Simulation summary

bare monoclinic HfO2(-111), Si atom (bonded to 2 H and N, and to O of the surface) of intact adsorbed trisilylamine, coverage 0.76 per nm² / r²SCAN on r²SCAN+rVV10 geometries (remark: at best metastable, as a reacted form is lower) / net Bader charge of the silicon atom in the ground state: 2.86 e / final-state Bader charge of Si, including the core-hole charge: 2.27 e / Bader electrons gained by the adsorbate upon core-hole creation (overestimates the charge transfer): 0.56